Formula & Space group & System & Method & Average isomer shift relative to Ru metal [mm/s] \\
\hline
Ta5FeRu6 & Immm & 99Ru Mössbauer spectrum & DFT-r2SCAN & -0.03 \\